{"formula": "Al2O3 in the amorphous state", "case": "reaction Al-O + HBr → Al-Br + H-O of one molecule with one Al-O bond, attack on Al bonded to 4 O, cleaving one typical 1.74 Å bond to O that links 3 Al, at 114° and 116° to that bond", "xc": "PBE0-D3(BJ) on r2SCAN+rVV10 geometries", "remark": "barely checked against measurements; a learned potential made the glass; other bonds change too; probably about 0.2 eV too low, to judge by coupled cluster on molecules; the search is unsure in glasses with a metal; the highest of 2 saddles; includes the molecule's move from another atom, where it may react more easily; the attacked bond doesn't fully break; a higher saddle may lie on the way; the search may have missed a lower form", "energy barrier relative to the most stable pre-reaction complex at the bond [eV]": 1.13}
{"formula": "α-cristobalite SiO2(101) with 4.9 single Si-OH groups per nm²", "case": "reaction O-Hf(NEtMe)3* + NH3 → O-Hf(NH2)(NEtMe)2* + HNEtMe (co-reactant's ligand exchange; following O-H* + Hf(NEtMe)4 → O-Hf(NEtMe)3* + HNEtMe; the grafted Hf is bonded to one O and one OH of the surface), surface supercell of 1.63 nm²", "xc": "ωB97M-V//r2SCAN+rVV10", "remark": "r2SCAN+rVV10 missed its lab check on barriers; a barrierless path may exist; a lower path may exist; other bonds change too", "activation barrier relative to the adsorbed state [eV]": 1.13, "ETS − E(separated reactants) [eV]": 0.41, "reverse activation energy from the adsorbed products [eV]": 1.15}
{"formula": "H-covered Si(110) surface, apart from the reacting sites", "case": "reaction SnH4(g) → SnH3* + H* (dissociative adsorption) at two bonded surface atoms (bare Si and bare Si), surface supercell of 1.25 nm²", "xc": "HSE06-D3(BJ)//r2SCAN+rVV10", "remark": "r2SCAN+rVV10 missed its lab check on barriers", "activation barrier relative to the adsorbed state [eV]": 0.09, "ETS − E(separated reactants) [eV]": -0.63, "barrier for the reverse reaction [eV]": 2.17}
{"formula": "bare monoclinic HfO2(001)", "case": "etch step *HfF2 + HF(g) → *HfF2-F + H (on 1 O) (HF splitting its H-F bond; once the site has reacted with 2 HF), 1.06 nm² cell", "xc": "RPBE//r2SCAN+rVV10", "remark": "not checked against measurements; a barrierless path may exist; a higher saddle may lie on the way; a lower path may exist; the saddle covers only a later part of the step; the saddle may be that of another motion; the surface is metastable, as it has a lower form", "activation barrier relative to the adsorbed state [eV]": 0.14, "ETS − E_separated reactants [eV]": 0.08}
{"formula": "bare Mo(110)", "case": "reaction Mo(NMe2)4 → C8H23MoN4* + H* (by C-H scission; Mo(NMe2)4 = tetrakis(dimethylamido)molybdenum) at a full inhibitor layer of acetic acid (bound by AcOH → C2H3O* + O* + ½ H2; 3.9 per nm²), 1.54 nm² cell", "xc": "rev-vdW-DF2//r2SCAN+rVV10", "remark": "not checked against measurements; an unconfirmed saddle; the adsorbed precursor is ionized, so this holds only at about one per cell", "activation energy from the adsorbed state [eV]": 1.29}
{"formula": "bare Pt(111)", "case": "reaction MoOF4 → MoF4* + O*, 1.07 nm² cell", "xc": "RPBE//r2SCAN+rVV10", "remark": "r2SCAN+rVV10 missed its lab check on barriers; its electronic state is in doubt", "activation energy from the adsorbed state [eV]": 1.95, "energy of the transition state with respect to the separated reactants [eV]": 2.35}
{"formula": "Si(001)-(2×1):H with a single C atom directly beneath the reaction site", "case": "reaction SiCl2(g) + H* → SiHCl2* (insertion in a surface bond) at a surface Si atom, surface supercell of 2.36 nm²", "xc": "ωB97M-V//r2SCAN+rVV10", "remark": "not checked against measurements", "activation barrier relative to the adsorbed state [eV]": 0.58, "ETS − E(separated reactants) [eV]": 0.12, "barrier for the reverse reaction [eV]": 1.85, "overall energy barrier (largest rise from any state to a later one) [eV]": 0.58}
{"formula": "unpassivated clean GaN(10-10) surface", "case": "reaction Ga(CH3)3(g) → Ga(CH3)2* + CH3* (dissociative adsorption; Ga(CH3)2 goes to the N atom and CH3 to the Ga atom) at two top atoms that surface each other across a trough (bare Ga and bare N), surface supercell of 1.32 nm²", "xc": "HSE06-D3(BJ)//r2SCAN+rVV10", "remark": "r2SCAN+rVV10 missed its lab check on barriers", "activation barrier relative to the adsorbed state [eV]": 0.02, "ETS − E(separated reactants) [eV]": -1.77, "barrier for the reverse reaction [eV]": 0.35}
{"formula": "pristine anatase TiO2(101)", "case": "etch step CH2F2(g) → CH2F (on 1 O and 1 Ti) + F (on 1 Ti) (CH2F2 breaking its C-F bond), in-plane cell area of 1.16 nm²", "xc": "RPBE//r2SCAN+rVV10", "remark": "not checked against measurements", "activation barrier relative to the adsorbed reactants [eV]": 1.49, "energy of the transition state with respect to the infinitely separated reactants [eV]": 1.54, "reverse activation barrier [eV]": 2.01, "overall energy barrier (largest rise from any state to a later one) [eV]": 1.54}
{"formula": "5-coordinated surface site of GaF3 (01-12)", "case": "ligand transfer F* + SiHCl(CH3)2 → Cl* + SiHF(CH3)2, which hands Cl to a top Ga atom (originally bonded to 5 F), cell area 2.01 nm²", "xc": "HSE06-D3(BJ)//r2SCAN+rVV10", "remark": "r2SCAN+rVV10 missed its lab check on barriers", "activation barrier relative to the adsorbed state [eV]": 0.50, "ETS − E_separated reactants [eV]": -0.55, "reverse activation energy from the adsorbed products [eV]": 0.70}
{"formula": "β-Si3N4(0001) terminated with 6.0 NH2 and 6.0 NH groups per nm²", "case": "reaction N-BCl2* + N2H4 → N-BCl(NHNH2)* + HCl (co-reactant's ligand exchange; following N-H* + BCl3 → N-BCl2* + HCl; the grafted B is bonded to one NH of the surface), surface supercell of 1.50 nm²", "xc": "r2SCAN+rVV10", "remark": "this method missed its lab check on barriers", "activation barrier relative to the adsorbed state [eV]": 0.57, "ETS − E(separated reactants) [eV]": -0.59, "reverse activation energy from the adsorbed products [eV]": 0.12, "overall reaction barrier, maximum energy rise from any state to a subsequent state, including product desorption [eV]": 0.87}
{"formula": "Ti(0001) with 3.4 F per nm² on its terrace", "case": "etch step *TiF3 + *F → TiF4(g) (the Ti is an adatom, and takes F from the terrace), 1.19 nm² cell", "xc": "rev-vdW-DF2//r2SCAN+rVV10", "remark": "not checked against measurements; a higher saddle may lie on the way; its electronic state is in doubt; r2SCAN+rVV10's magnetism here may be an artefact", "reaction barrier [eV]": 0.51, "reverse activation energy from the adsorbed products [eV]": 0.21, "overall activation energy with desorption included, taken as the largest climb from any state to a later one [eV]": 4.24}
{"formula": "Si0.5Ge0.5(100) 2×1 with a single F bonded to each dimer atom", "case": "etch step F2(g) → F (on a further Ge) + F (on its neighbour Si and the site's own Ge), with the surface's Si-Ge (the named bond) parted (the first reaction of F2 near the Ge-Si back bond of (*Si)2(*SiF)GeF), at a site where one Si atom starts bonded to Si at 2.35, Ge at 2.39, Ge at 2.40, Ge at 2.40 Å, 1.22 nm² cell", "xc": "HSE06-D3(BJ)//r2SCAN+rVV10", "remark": "r2SCAN+rVV10 missed its lab check on barriers; another bond may react more easily; one random arrangement of the alloy", "activation barrier relative to the adsorbed state [eV]": 0.13, "ETS − E_separated reactants [eV]": 0.09, "reverse activation barrier, Ea,rev [eV]": 4.78, "overall barrier (largest rise from any state to a later one) [eV]": 0.13}
{"formula": "bare Co(0001)", "case": "reaction MoCl5 → MoCl4* + Cl* at a full inhibitor layer of acetic acid (bound by AcOH → C2H3O2* + ½ H2; 6.8 per nm²), 1.47 nm² cell", "xc": "rev-vdW-DF2//r2SCAN+rVV10", "remark": "not checked against measurements; from a constrained structure, not a true saddle; the adsorbed precursor is ionized, so this holds only at about one per cell; the inhibitors move aside, over an unknown barrier", "activation energy from the adsorbed state [eV]": 1.84}
{"formula": "hydroxylated rutile-phase SnO2(110) bearing 4.7 terminal and 4.7 bridging OH groups per nm²", "case": "reaction O-H* + O-Sn(NMe2)3* → (O)2Sn(NMe2)2* + HNMe2 (later ligand exchange; following O-H* + Sn(NMe2)4 → O-Sn(NMe2)3* + HNMe2; the grafted Sn is bonded to one O and one OH of the surface), surface supercell of 1.29 nm²", "xc": "r2SCAN+rVV10", "remark": "this method missed its lab check on barriers; a lower path may exist; sensitive to the slab's thickness", "energy barrier [eV]": 0.34}
{"formula": "α-AlF3 (11-20)", "case": "ligand transfer F* + TiCl4 → Cl* + TiFCl3, which hands Cl to a top Al atom (originally bonded to 5 F), cell area 1.39 nm²", "xc": "rev-vdW-DF2//r2SCAN+rVV10", "remark": "r2SCAN+rVV10 missed its lab check on barriers; a higher saddle may lie on the way; a ligand has nearly transferred in the adsorbed state; a lower path may exist", "activation barrier relative to the adsorbed state [eV]": 0.43}
{"formula": "ZrF4(100) in the β phase", "case": "ligand transfer F* + CCl4 → Cl* + CFCl3, which hands Cl to a top Zr atom (originally bonded to 6 F), cell area 1.54 nm²", "xc": "ωB97M-V//r2SCAN+rVV10", "remark": "r2SCAN+rVV10 missed its lab check on barriers; this method's largest rise lies between other states", "activation barrier relative to the adsorbed state [eV]": 0.63, "ETS − E_separated reactants [eV]": 0.09, "reverse barrier from an intermediate [eV]": 0.31, "overall activation energy with desorption included, taken as the largest climb from any state to a later one [eV]": 0.73}
{"formula": "clean Ru(10-10) surface", "case": "reaction aniline → C6H6N* + H* (by C-H scission), supercell area of 0.92 nm²", "xc": "RPBE//r2SCAN+rVV10", "remark": "r2SCAN+rVV10 missed its lab check on barriers; its electronic state is in doubt; r2SCAN+rVV10's magnetism here may be an artefact", "activation energy from the adsorbed state [eV]": 0.35, "energy of the transition state with respect to the separated reactants [eV]": -0.41}
{"formula": "hydroxylated (111) surface of bixbyite-type In2O3, bearing 3.4 bridging OH groups per square nanometre", "case": "reaction O-H* + In(acac)3 → O-In(acac)2* + Hacac (first ligand exchange), surface supercell of 1.78 nm²", "xc": "RPBE//r2SCAN+rVV10", "remark": "r2SCAN+rVV10 missed its lab check on barriers; crowded by its periodic images", "activation barrier relative to the adsorbed state [eV]": 0.46, "ETS − E(separated reactants) [eV]": 1.75, "reverse activation energy from the adsorbed products [eV]": 0.36}
{"formula": "clean Cu(111) surface", "case": "reaction Mo(NMe2)4 → C8H23MoN4* + H* (by C-H scission; Mo(NMe2)4 = tetrakis(dimethylamido)molybdenum), supercell area of 0.88 nm²", "xc": "optB88-vdW//r2SCAN+rVV10", "remark": "r2SCAN+rVV10 missed its lab check on barriers; crowded by its periodic images", "activation energy from the adsorbed state [eV]": 0.78, "energy of the transition state with respect to the separated reactants [eV]": -0.63}
{"formula": "2×1-reconstructed clean Ge(001) surface at −3.0% biaxial in-plane strain", "case": "reaction PH3(g) → PH2* + H* (dissociative adsorption) at the two atoms of one dimer (bare Ge and bare Ge), surface supercell of 2.41 nm²", "xc": "rev-vdW-DF2//r2SCAN+rVV10", "remark": "r2SCAN+rVV10 missed its lab check on barriers", "activation barrier relative to the adsorbed state [eV]": 0.95, "ETS − E(separated reactants) [eV]": 0.12, "barrier for the reverse reaction [eV]": 1.28}